Simulation summary

When WMoNi2 (space group #123) is calculated with DFT (r2SCAN), the density ρ is 12.63 g/cm³, the average nearest-neighbour interatomic distance is 2.634 Å, the lattice constant a is 2.645 Å, the c is 7.463 Å and the avg. NN distance at the Ni site (12 neighbors) is 2.643 Å.
We ran mBEEF on Zr5Ru4In (space group #123) (uniaxial strain ε = -1.2% along [100]) and found that its E(ε) − E(0) is 2.611 meV per atom and its uniaxial tensile stress (negative in compression) is -3.268 GPa.
When Co3CuNi4 (space group #10) is calculated with GAM (remark: doubtful: it includes the strain energy of another functional's geometry), the formation energy per atom is 0.1 eV per atom.
We ran vdW-DF-C09 on Ta5W3 (space group #155) (+2% [0001] uniaxial strain, lateral dimensions fixed) and found that its average DOS within approximately ±0.2 eV of the Fermi level is 1.112 states/eV per atom.
We ran DFT (r2SCAN) on BeCu2GeS4 (space group #82) (under biaxial strain of -0.5% in the (001) plane) and found that its cell volume per atom is 17 A^3/atom.
We ran DFT (r2SCAN) on Cd4Te3Se (space group #215) (under biaxial strain of +0.8% in the (001) plane) and found that its conduction-band effective mass is 0.09 m_e.
When Mg2Sc6O (space group #225) (6 GPa) is calculated with MS-B86bl, the cell volume per atom is 20 A^3/atom.
We ran optB88-vdW on C6H7N3O3 (space group #14) ((001) in-plane biaxial strain of +1.6%, no out-of-plane cell relaxation) (remark: doubtful) and found that its conduction-band effective mass is 5.05 m_e.
We ran DFT (PBEsol) on L12 FePt3 (space group #221) (remark: not the ground state) and found that its net magnetization is 1.1 Bohr magnetons per atom. Experiment gives FePt3 (disordered fcc, Fm-3m) a saturation moment per atom of 1 μB (disordered by cold working, low temperature).
When In3Se2S (space group #156) is calculated with r²SCAN+D3(BJ), the formation energy per atom is -0.7 eV per atom.
When Ni3Au (space group #194) (using the Ni3In cell parameters) is calculated with PBEsol+DMFT, the largest paramagnetic-state d-shell local moment at long times is 0.434 μB, the largest unscreened (instantaneous) d-shell local moment is 1.034 μB and the m*/m_band is 2.916.
We ran rev-vdW-DF2 on Cd2Sn2TeSSe2 (space group #8) and found that its formation energy per atom is -0.4 eV per atom.